Simulation summary

Calculations on a pair made of carbon on the nitrogen site and scandium on the aluminum site in wurtzite aluminum nitride (charge 0, spin 1/2, about C3v symmetry, nucleus: Al with 3 N at 1.88 to 1.90 Å and 1 C at 1.95 Å, 1.95 Å from the atom with the most spin, mean of 3 alike) with DD-PBE0 on HSE06 geometries yield an e²qQ/h of ²⁷Al of 3.07 MHz and a local spin population from Voronoi analysis of 0.007 electrons. With HSE06 on r2SCAN geometries, we obtain for an H atom (neighbours Zn at 1.75 Å (which has 3 O), In at 1.88 Å (4 O); nearest O at 2.65 and 2.68 Å) at an O vacancy holding one H (charge 0; as H on metal; the missing O was bonded to 2 In and 1 Zn; nearest metals In at 2.0 Å, Zn at 2.1 Å, In at 2.6 Å, Ga at 3.2 Å and Ga at 3.3 Å) in amorphous InGaZnO4 (cooled at 270 K/ps) (remark: a learned potential made the glass; it may ionize in a larger cell; this form is never the stable one in HSE06) a N_s↑ − N_s↓ in the atom's PAW sphere of 0.003 electrons. Calculations on the gas-phase abstraction Ru(MeCp)2 + O → Ru(cyclo[C(CH2)CHCHCHCH])(MeCp) + OH with r2SCAN-D4//ωB97X-D3(BJ) (remark: the same calculation in ωB97M-V missed its lab check on transition metals' reaction enthalpies) yield an enthalpy of reaction at 298 K of -70.3 kJ/mol. Calculations on the reaction Ni(CH2CHCH2)(Cp)* → Ni(CH2CHCH2)* + (Cp)* on Ni-terminated δ-Ni2Si(100) (axes b < a < c) precovered with 1.9 CH2CHCH2 per nm² (periodic surface cell of 1.05 square nanometres) with rev-vdW-DF2 (remark: this method missed its lab check on clean surfaces' barriers; the layer rearranges into a higher form than its reference, and a lower one may exist) yield a transition-state energy relative to the gas-phase reactant of -1.83 eV. Calculations on the aqueous oxidation of the Ge-H bond of GeH(GeH3)2-H (a cluster model of germanium) by Cl2 (3 further explicit waters, etchant at 1 mol/L, one-step oxidation) with r2SCAN-D4/SMD//B3LYP-D4 (remark: this method missed its lab check; rough, as its top isn't a saddle; ωB97M-V's barriers for Ge and SiGe are far above those from measured etch rates) yield a Gibbs free energy barrier at 25 °C (largest rise from the reactants or any preceding minimum) of 33.0 kJ/mol and a lg(k/s⁻¹) per bond from Eyring theory at 25 °C and c(etchant) = 1 mol/L of 7.0. Calculations on a pair made of zirconium on the silicon site and interstitial potassium in alpha-quartz silica (charge +1, atom: O with 1 Si at 1.61 Å, 1 Zr at 1.96 Å and 1 K at 2.96 Å, 2.0 Å from the defect) with PBEsol ΔSCF on r2SCAN geometries (remark: such values missed their lab check) yield a ΔBE(O 1s) vs. defect-free bulk of -0.10 eV. With PBEsol on HSE06 geometries, we obtain for cobalt on the silicon site in 3C-silicon carbide [F-43m] (3C polytype, charge -2, spin 3/2, about Td symmetry, nucleus: C with 4 Si at 1.87 to 1.90 Å, 3.61 Å from the atom with the most spin, mean of 12 alike) a ¹³C Fermi contact term a of 1.35 MHz, an axial component b of the carbon-13 hyperfine tensor (A∥ = a + 2b) of 0.20 MHz and a local spin population from Voronoi analysis of 0.006 electrons. With HSE06 hybrid DFT, we obtain for a pair made of tantalum on the tin site and a tin monovacancy in rutile tin dioxide [P42/mnm] (lowest-energy state along the hop path) (remark: not checked against measurements) a V_rel (q = -3, E_F = VBM) of 8.0 Å³ and a relaxation volume for q = -3, E_F at the CBM of -18.4 Å³. Calculations on an adsorbed I atom on the Si-terminated CoSi2(111) surface precovered with 9.0 Cl atoms/nm² (periodic surface cell of 1.12 square nanometres) with rev-vdW-DF2 (remark: this method missed its lab check on clean surfaces; the surface itself rearranges; the layer rearranges into a higher form than its reference, and a lower one may exist; may include a further rebuilding of the surface) yield an adsorption energy ΔE_ads (exothermic negative) of -1.13 eV and a shift in adsorption energy vs. the clean surface (positive if weaker) of 1.39 eV. Calculations on an O atom (bonded to 2 In and 2 Zn at 1.99 to 2.18 Å) in a-In-Zn-O (cation ratio In:Zn = 1:2) (quenched, defect-free, sample ID 6) with r2SCAN meta-GGA (remark: such values missed their lab check; a learned potential made the glass) yield a ¹⁷O quadrupole coupling C_Q (eQV_zz/h) of 2.74 MHz and an EFG asymmetry parameter η of 0.43. Calculations on a Cl atom (bonded to W; Cl-W 2.35 Å) of intact adsorbed WCl6 on bare Ir(111) surface (surface coverage 0.98 nm⁻²) with r2SCAN ΔSCF on r2SCAN+rVV10 geometries (remark: not checked against measurements; at best metastable, as a reacted form is lower; a charge-transfer final state, so the main line may lie higher) yield a Cl 2p3/2 BE shift (after adding the work function of the surface without adsorbates, reference: Cl attached to W in WCl6 vapor) of -2.77 eV and a Cl 2p3/2 BE shift due to final-state effects, referenced to Cl bound to W in WCl6 vapor (WF of the adsorbate-free surface added to the BE) of -1.93 eV. With optB88-vdW//rev-vdW-DF2, we obtain for H atom transfer from adsorbed CH3CCHCCH3 to the Al-terminated NiAl(100) surface, leaving CH3CCHCCH2* (remark: not checked against measurements) a ΔE of reaction with adsorbates at infinite separation of 0.07 eV. With r2SCAN meta-GGA, we obtain for Li-Ti codoped zincblende AlN with 8.33% and 16.7% of the cations replaced, respectively (no applied stress, one SQS realization with cell contents Al36Ti8Li4N48) (remark: not checked against measurements) a lattice parameter a of 4.424 angstrom. With LAK on r2SCAN geometries, we obtain for a Ga atom (bonded to 3 O and 2 H; to 4 O without the defect; 1.87 Å from the defect) at an O vacancy holding two H (charge 0; as two H on metals; the missing O was bonded to 2 Ga and 1 Zn; nearest metals Ga at 1.8 Å, Ga at 1.9 Å, Zn at 2.4 Å, Zn at 2.6 Å and Ga at 3.4 Å) in amorphous Ga-Zn oxide (Ga:Zn = 1:1) (remark: such values missed their lab check; a learned potential made the glass; includes a lasting rearrangement of the glass) a NQCC C_Q for Ga-71 of 34.8 MHz. Calculations on a pair made of interstitial carbon and a scandium monovacancy in scandium monosilicide [Cmcm] with r2SCAN meta-GGA (remark: only metastable, as the same atoms are lower as a pair; another form has nearly the same energy) yield a ΔV_rel, 192-site supercell of 1.6 Å³, a minimum interatomic distance between the defect atom and Si of 1.96 angstrom, a C–vacancy-centre distance of 2.05 angstrom and a Bader charge of the C defect atom of -2.19 e. Calculations on a surface Rh atom (bonded to 9 Rh, and to Si of the adsorbate; level with the adsorbate-free surface's top heavy atom; one of 2 alike) beside the adsorbed product of the step SiH2Cl* → SiH2* + Cl* (earlier: SiH2Cl2 dissociates at its bond to Cl) on bare Rh(111) (coverage 1.01 per nm²) with r2SCAN+rVV10 (remark: the product may have lower forms) yield a shortest Rh-Rh bond distance of 2.62 angstrom, a longest Rh–Rh bond of 2.80 angstrom and a distance from surface Rh to the bonded Si atom of the adsorbate of 2.28 angstrom.